First-principles data

optB88-vdW//rev-vdW-DF2 predicts that the reaction (CH3)3CNH2* → CH3C(CH2)(CH3)NH2* + H* on Ru(0001) precovered with 1.3 PhEt per nm² (1.59 nm² cell, PhEt: ethylbenzene) (remark: the same calculation in rev-vdW-DF2 missed its lab check on clean surfaces' barriers; the clean surface's cell may differ in width) has a ΔΔE_TS (covered − clean, each vs. gas phase) of 0.29 eV.
r²SCAN+rVV10//rev-vdW-DF2 predicts that MoBr4* + Si* → MoBr3* + SiBr* on Mo(110) (10.7 Si/nm² precoverage) (1.12 nm² cell) (remark: the same calculation in rev-vdW-DF2 missed its lab check on clean surfaces' barriers; the clean surface was searched harder than the layer; the clean surface's value is doubtful) has a ΔΔE_TS (covered − clean, each vs. gas phase) of 3.08 eV.